We ran DFT (r2SCAN) on Mn$_{2}$Ga$_{2}$Si (P-3m1) and found that its 400–700 nm absorption cross section per volume of a sphere in water in the small-particle limit is 16 μm²/μm³ and its 700–1350 nm absorption cross section per volume of a sphere in water in the small-particle limit is 6.1 μm²/μm³.